{"formula": "Ba₅IrAg", "sg": "C2/c", "xc": "r²SCAN", "field gradient Vzz (Ag) [×10²¹ V/m²]": 2.39, "field gradient's asymmetry (Ag)": 0.86}
{"formula": "Li₂FeBr₄", "sg": "Cmmm", "xc": "r2SCAN+U", "field gradient Vzz (Li) [×10²¹ V/m²]": -0.024, "field gradient's asymmetry (Li)": 0.25, "quadrupole coupling size (Li) [MHz]": 0.023, "highest NQR line (Li) [MHz]": 0.012, "field gradient Vzz (Fe) [×10²¹ V/m²]": 19.2, "field gradient's asymmetry (Fe)": 0.02}
{"formula": "CaPt2InGe", "sg": "P4/nmm", "xc": "r²SCAN", "field gradient Vzz (Ca) [×10²¹ V/m²]": 1.12, "field gradient's asymmetry (Ca)": 0.00, "quadrupole coupling size (Ca) [MHz]": 1.10, "highest NQR line (Ca) [MHz]": 0.237, "field gradient Vzz (In) [×10²¹ V/m²]": -5.83, "field gradient's asymmetry (In)": 0.00}
{"formula": "ScAgGa₄", "sg": "Immm", "xc": "r²SCAN", "field gradient Vzz (Sc) [×10²¹ V/m²]": -0.44, "field gradient's asymmetry (Sc)": 0.26, "quadrupole coupling size (Sc) [MHz]": 2.32, "highest NQR line (Sc) [MHz]": 0.494, "field gradient Vzz (Ag) [×10²¹ V/m²]": -3.69, "field gradient's asymmetry (Ag)": 0.44}